Calculated properties

clean (2×1)-reconstructed Si0.5Ge0.5(001) under −2.0% epitaxial strain, matched to Si, reaction AsH3(g) → AsH2* + H* (dissociative adsorption) at the two atoms of one dimer (bare Ge and bare Ge), 2.36 nm² supercell
functional: rev-vdW-DF2//r²SCAN+rVV10
remark: not checked against measurements; one random arrangement of the alloy
E_ads before reaction (negative = bound): -0.67 eV
overall reaction energy, from the separated reactants to the product: -1.39 eV

amorphous ternary oxide containing indium and gallium in a mole ratio of 1 to 1, Ga atom (neighbours O at 1.83, 1.87, 1.88, 1.98 and 2.22 Å; nearest metal Ga at 3.09 Å), defect-free, melt-quenched sample 2
functional: HSE06 ΔSCF on r²SCAN geometries
remark: not checked against measurements; a learned potential made the glass
Ga 2p XPS binding energy shift vs. the mean over Ga atoms in the defect-free film: -0.14 eV

MeOH adsorbed on bare Si(100), with buckled dimers (p(2×2)), associative (non-dissociative) adsorption at 0.85 nm⁻²
functional: r²SCAN+rVV10
slab deformation energy: 0.15 eV
distortion energy of the adsorbate, E_dist,ads: 0.06 eV
interaction energy between the deformed adsorbate and the deformed surface: -1.42 eV
nonlocal dispersion contribution to the adsorption energy: -0.19 eV
ΔE_ZPE on adsorption: 0.06 eV
highest adsorbate harmonic frequency: 3661 cm^-1

the gas-phase dissociation SiH2(AsH3) → SiH2 + AsH3
functional: r²SCAN-D4//ωB97X-D3(BJ)
remark: not checked against measurements
BDE at 0 K: 0.97 eV